Calculated properties

[r2SCAN on HSE06 geometries] monoclinic ZrO2 in P21/c, monoclinic, H interstitial defect neighboring Zr-site Ta (H_i–Ta_Zr), charge +1, spin 1/2, about C1 symmetry, nucleus: Zr with 7 O at 2.05 to 2.26 Å, 3.54 Å from the atom with the most spin (remark: hardly checked against measurements for such a metal; this charge is never the stable one; the isotropic part lacks core polarization; in a test radical the isotropic part was over 25% off the all-electron value): b(⁹¹Zr) (axial hf coupling, A∥ = a + 2b) = 0.49 MHz